Calculated properties

r2SCAN run on silver in place of an tantalum atom in amorphous Ta₅₀N₃₂O₁₈, mean value over the sites sampled (remark: a learned potential made the glass) finished: Ag Bader charge = -0.16 e, QTAIM atomic volume of Ag = 16.1 Å³, magnetic moment on Ag = 0.0 Bohr magnetons, dNN of Ag = 2.22 angstrom
PBE0-D3(BJ)//ωB97X-D3(BJ) run on gas-phase dissociation Sn(OtBu)4 → Sn(OtBu)3 + OtBu (remark: not checked against measurements) finished: BDE at 0 K = 3.15 eV
r2SCAN with semicore states run on amorphous InGaZnO_x (In/Ga/Zn molar ratio 2/1/1), O atom (bonded to 2 In, 1 Ga and 1 Zn at 1.92 to 2.27 Å), no defects, quench #1 (remark: such values missed their lab check; a learned potential made the glass) finished: NQCC C_Q for ¹⁷O = -2.80 MHz
r2SCAN+rVV10 run on amorphous Ta3N5, reaction Ta-N + H2O → Ta-OH + H-N of one molecule with one Ta-N bond, at one 1.93 Å bond picked for a low transition state and for a low product, with the attacked Ta bonded to 6 N, and the leaving N to 2 Ta at an angle of 145° to the bond, at the transition state (remark: a learned potential made the glass; other bonds change too; the attacked bond doesn't fully break) finished: attacked-Ta Bader charge = 2.62 e, QTAIM charge of the leaving N atom = -1.40 e, Bader charge of the oxygen from the molecule = -1.29 e, QTAIM charge of the transferred H atom = 0.58 e
HSE06 on r2SCAN geometries run on amorphous In-Zn mixed oxide with a molar In-to-Zn ratio of 1:3, O atom (bonded to 4 Zn; 2.99 Å from the defect) at interstitial H (charge -1; as a hydroxyl; nearest metals Zn at 2.4 Å, In at 2.5 Å, Zn at 2.6 Å, In at 2.6 Å and Zn at 2.8 Å) (remark: such values missed their lab check; a learned potential made the glass; metals trap two of the electrons, and in HSE06 such forms are almost never as stable as charge +1; includes a lasting rearrangement of the glass) finished: NQCC C_Q for ¹⁷O = 2.52 MHz
transition-state theory on ωB97M(2)//PBE0-D3(BJ) run on the gas-phase reaction MoEt6 + H2O → MoEt5(OH) + C2H6 (remark: not checked against measurements; the barrier from the reactants' complex may be much higher) finished: log10 of the pseudo-first-order rate constant in s⁻¹ at 100 Pa of co-reactant and 200 °C = -5.7, log10 of the pseudo-first-order rate constant in s⁻¹ at 100 Pa of co-reactant and 300 °C = -4.3, log10 of the pseudo-first-order rate constant in s⁻¹ at 100 Pa of co-reactant and 400 °C = -3.3
transition-state theory on r2SCAN+rVV10 run on hydrogen-containing amorphous carbon (36 at.% H, cell formula C₉₆H₅₄), reaction C=C + HF → C(F)-CH of one molecule with one C=C bond, at one 1.34 Å bond picked for a low transition state, with the attacked C bonded to 3 C, and the double bond's other C to 1 H and 2 C at angles of 116° and 128° to the bond (remark: not checked against measurements; the glass is a bond-switching model; may be several orders of magnitude too high; no tunnelling or back reaction) finished: common logarithm of the rate constant in s⁻¹ at T = 25 °C, given a molecule neighboring the bond = -2.1, log10 of the reaction rate per bond in s⁻¹ at 25 °C, in equilibrium with the gas at 1 bar = -2.5
optB88-vdW//rev-vdW-DF2 run on splitting of chemisorbed CH₃C(CH₂)NH₂ into adsorbed CH₃C(CH)NH₂ and a hydrogen adatom on Si-terminated CoSi₂(111) (remark: not checked against measurements) finished: reaction energy relative to isolated adsorbed species, without coadsorbate interactions = -0.02 eV
r2SCAN run on amorphous Ga-Zn mixed oxide with a molar Ga-to-Zn ratio of 1:2, Ga atom (bonded to 4 O; 3.26 Å from the defect) at interstitial H (charge -1; as a hydroxyl; nearest metals Zn at 2.3 Å, Zn at 2.4 Å, Ga at 2.6 Å, Ga at 2.6 Å and Ga at 2.9 Å) (remark: not checked against measurements; a learned potential made the glass; metals trap two of the electrons, and in HSE06 such forms are almost never as stable as charge +1; without the cell's charged background, about 0.2 eV higher per unit of positive charge; with the core hole its sign may differ) finished: Ga 1s binding energy shift without final-state effects, relative to the Ga average in the defect-free film = -0.34 eV, initial-state Ga 1s core-level binding energy shift relative to the same atom in the defect-free structure = -0.10 eV
ωB97X-D3(BJ) run on gaseous CoH(chd)⁺, doublet, rearranged, cation of: (1,3-cyclohexadiene)hydridocobalt finished: Hirshfeld charge of the cobalt atom = 0.48 e, Hirshfeld spin population on the Co atom = 1.52
ωB97M-V//r2SCAN+rVV10 run on unpassivated a-HfO₂ slab without adsorbates, reaction Hf(NMe2)4 → Hf(NMe2)3* + NMe2* (Hf(NMe2)4 = tetrakis(dimethylamido)hafnium), A = 1.19 nm² per cell (remark: r2SCAN+rVV10 missed its lab check on barriers; one patch of a glass that a learned potential made; other bonds change too; the adsorbed molecule has a nearly broken bond) finished: reaction barrier from the adsorbed state = 0.38 eV
rev-vdW-DF2 run on CHNH(a) → CNH(a) + H(a) on TiN(100)-N/Ti (remark: not checked against measurements) finished: reaction energy relative to isolated adsorbed species, without coadsorbate interactions = 1.18 eV
r2SCAN run on amorphous InGaZnO_x (In/Ga/Zn molar ratio 4/1/1), O atom (bonded to 3 In and 1 Zn at 2.06 to 2.39 Å), no defects, quench #2 (remark: such values missed their lab check; a learned potential made the glass) finished: NQCC C_Q for ¹⁷O = 3.07 MHz, asymmetry parameter η of the electric field gradient tensor = 0.34
RPBE//r2SCAN+rVV10 run on initially bare Si0.5Ge0.5(100), with buckled dimers (p(2×2)), after adsorbing 3.3 Br per nm², reaction 1/2 Br2(g) → Br(surface), surface area of 1.23 nm² per cell (remark: r2SCAN+rVV10 missed its lab check on metals; one random arrangement of the alloy) finished: mean differential reaction energy over the range from zero to this coverage = -1.78 eV, average reaction energy from 1.6 per nm² to this coverage = -1.83 eV
HSE06//r2SCAN+rVV10 run on hydroxylated α-Al₂O₃(0001) with 15.3 × 10¹⁴ bridging OH cm⁻² and 2.9 × 10¹⁴ adsorbed HCl cm⁻², surface area of 1.37 nm² per cell finished: vacuum potential energy step change from the unmodified surface, relative to the deep-slab potential = 2.70 eV
r2SCAN+rVV10//rev-vdW-DF2 run on SiHCH₃* → CH₃* + SiH* on Si-terminated tetragonal MoSi₂(112) (remark: the same calculation in rev-vdW-DF2 missed its lab check) finished: forward activation barrier from the adsorbed reactant = 1.05 eV